First-principles data

Formula & Symmetry & System & Method & Remark & Surface energy γ [J m-2] \\
\hline
CaTaIr(101) slab & P4/nmm & t_film = 3.7 Å & PET-OMAD-S (machine-learned potential) & - & 1.54 \\
CdZn4O5(100) slab & I-4 & t_film = 14.7 Å & PBEsol & - & 1.43 \\
LaFeCoB2(100) slab & I-4m2 & t_film = 5.4 Å & PBEsol & doubtful: this method may have relaxed the cell to another structure than the given one & 2.59 \\
CoNi3 & P4/mmm & (110) surface, 5.2 Å film & PBEsol & - & 2.76 \\
Pt5Au & P4/mmm & (110) surface, 5.9 Å film & EAM (force field) & - & 1.39 \\
Pd8SbSe2(100) slab & C2/m & t_film = 13.9 Å & PET-OMAD-S (machine-learned potential) & - & 0.68 \\
Ag7In3(100) slab & C2/m & t_film = 14.6 Å & r2SCAN & - & 0.81 \\
Au2Ag(100) slab & Pnma & t_film = 11.6 Å & MACE-MPA-0 (machine-learned potential) & - & 0.87 \\